DFT results

the gas-phase ion-pair formation e⁻ + Mo(NtBu)2(NH2)2 → Mo(NtBu)2(NH2)⁺ + NH2⁻ + e⁻ was studied in B2GP-PLYP-D3(BJ)//ωB97X-D3(BJ) (remark: not checked against measurements), where its reaction threshold energy from thermochemistry at 0 K equals 9.37 eV. Within B2GP-PLYP-D3(BJ)//ωB97X-D3(BJ), the Nb(SiH₃)Cl₃⁺ + Cl + 2e⁻ channel in electron ionization of gaseous Nb(SiH₃)Cl₄ (remark: not checked against measurements) is found to have a reaction threshold energy from thermochemistry at 0 K of 10.96 eV. the gas-phase dissociative electron attachment e⁻ + WO2(NEtMe)2 → WO(NEtMe)2 + O⁻ was studied in PBE0-D3(BJ)//ωB97X-D3(BJ) (remark: not checked against measurements), where its reaction threshold energy from thermochemistry at 0 K equals 5.78 eV. the gas-phase dissociative electron attachment e⁻ + TeO2Cl2 → TeOCl2 + O⁻ was studied in CCSD(T)//ωB97X-D3(BJ) (remark: not checked against measurements), where its reaction threshold energy from thermochemistry at 0 K equals 0.73 eV. the gas-phase dissociative electron attachment e⁻ + AlMe3(thf) → AlMe3⁻ + THF (thf: tetrahydrofuran) was studied in ωB97M-V//ωB97X-D3(BJ) (remark: not checked against measurements), where its reaction threshold energy from thermochemistry at 0 K equals 1.17 eV. the gas-phase ion-pair dissociation e⁻ + AlCl(OH)₂ → Al(OH)₂⁺ + Cl⁻ + e⁻ was studied in B2GP-PLYP-D3(BJ)//ωB97X-D3(BJ) (remark: not checked against measurements; a structure keeps a stray imaginary mode), where its reaction threshold energy from thermochemistry at 0 K equals 8.76 eV. Within ωB97M-V//ωB97X-D3(BJ), the gas-phase ion-pair formation e⁻ + SnH2(CO) → SnH2⁻ + CO⁺ + e⁻ (remark: not checked against measurements) is found to have a reaction threshold energy from thermochemistry at 0 K of 13.46 eV. Within PBE0-D3(BJ)//ωB97X-D3(BJ), the gas-phase ion-pair formation e⁻ + SiF4(NMe3) → SiF4⁻ + NMe3⁺ + e⁻ (remark: not checked against measurements) is found to have a reaction threshold energy from thermochemistry at 0 K of 8.27 eV. Within B2GP-PLYP-D3(BJ)//ωB97X-D3(BJ), the gas-phase dissociative ionization e⁻ + SiMe3(NiPr2) → SiMe2(NiPr2) + CH3⁺ + 2 e⁻ (remark: not checked against measurements) is found to have a reaction threshold energy from thermochemistry at 0 K of 13.53 eV. the gas-phase dissociative electron attachment e⁻ + InH2(OiPr) → InH2 + OiPr⁻ was studied in CCSD(T)//ωB97X-D3(BJ) (remark: not checked against measurements), where its reaction threshold energy from thermochemistry at 0 K equals 1.71 eV. the gas-phase dissociative electron attachment e⁻ + GaMe(AsH3) → Ga(AsH3) + CH3⁻ was studied in ωB97M-V//ωB97X-D3(BJ) (remark: not checked against measurements), where its reaction threshold energy from thermochemistry at 0 K equals 2.61 eV. Within r2SCAN-D4//ωB97X-D3(BJ), the gas-phase ion-pair formation e⁻ + MoCl2(NMe2) → MoCl2⁻ + NMe2⁺ + e⁻ (remark: not checked against measurements; a ground state's spin is unsure; the ion is taken intact, though it has a lower isomer) is found to have a reaction threshold energy from thermochemistry at 0 K of 9.56 eV. Within PBE0-D3(BJ)//ωB97X-D3(BJ), the gas-phase ion-pair formation e⁻ + IrCp(CO)2 → Ir(CO)2⁻ + Cp⁺ + e⁻ (remark: not checked against measurements) is found to have a reaction threshold energy from thermochemistry at 0 K of 10.33 eV. Within r2SCAN-D4//ωB97X-D3(BJ), the gas-phase dissociative electron attachment e⁻ + SiH3(nPr) → SiH2(nPr)⁻ + H (remark: not checked against measurements) is found to have a reaction threshold energy from thermochemistry at 0 K of 2.64 eV. the gas-phase dissociative electron attachment e⁻ + RhMeF2 → RhMeF⁻ + F was studied in r2SCAN-D4//ωB97X-D3(BJ) (remark: not checked against measurements), where its reaction threshold energy from thermochemistry at 0 K equals 2.45 eV. Within r2SCAN-D4//ωB97X-D3(BJ), the gas-phase dissociative electron attachment e⁻ + Cu(vtms) → Cu⁻ + SiMe3(vinyl) (vtms: vinyltrimethylsilane) (remark: not checked against measurements) is found to have a reaction threshold energy from thermochemistry at 0 K of -0.54 eV. Within PBE0-D3(BJ)//ωB97X-D3(BJ), the gas-phase ion-pair formation e⁻ + GeCpCl3 → GeCpCl2⁺ + Cl⁻ + e⁻ (remark: not checked against measurements) is found to have a reaction threshold energy from thermochemistry at 0 K of 7.39 eV. the electron-attachment-induced cleavage of vapor-phase AsHF₂ into neutral AsF₂ and the atomic hydrogen anion was studied in r2SCAN-D4//ωB97X-D3(BJ) (remark: not checked against measurements), where its reaction threshold energy from thermochemistry at 0 K equals 2.09 eV. Within PBE0-D3(BJ)//ωB97X-D3(BJ), the process e⁻ + CoCl₂(C₂H₄) → CoCl₂⁻ + C₂H₄ (DEA, gas phase) (remark: not checked against measurements) is found to have a reaction threshold energy from thermochemistry at 0 K of -1.82 eV. Within PBE0-D3(BJ)//ωB97X-D3(BJ), the process e⁻ + Sn(SiH₃)₃ → Sn(SiH₃)₂⁻ + SiH₃ (DEA, gas phase) (remark: not checked against measurements) is found to have a reaction threshold energy from thermochemistry at 0 K of 0.05 eV. Within PBE0-D3(BJ)//ωB97X-D3(BJ), the gas-phase ion-pair formation e⁻ + Si(OH) → Si⁺ + OH⁻ + e⁻ (remark: not checked against measurements) is found to have a reaction threshold energy from thermochemistry at 0 K of 11.57 eV. the gas-phase dissociative ionization e⁻ + Zr(MeCp)2Me → Zr(MeCp)2⁺ + CH3 + 2 e⁻ was studied in r2SCAN-D4//ωB97X-D3(BJ) (remark: not checked against measurements), where its reaction threshold energy from thermochemistry at 0 K equals 7.86 eV. electron-impact ion-pair formation from gas-phase La(OH) giving La⁺ + OH⁻ was studied in r2SCAN-D4//ωB97X-D3(BJ) (remark: not checked against measurements; an atom's spin-orbit lowering may be too small), where its reaction threshold energy from thermochemistry at 0 K equals 9.11 eV. Within ωB97M-V//ωB97X-D3(BJ), the H-loss channel forming GeCl⁻ in DEA to gaseous GeHCl (remark: not checked against measurements) is found to have a reaction threshold energy from thermochemistry at 0 K of 1.55 eV.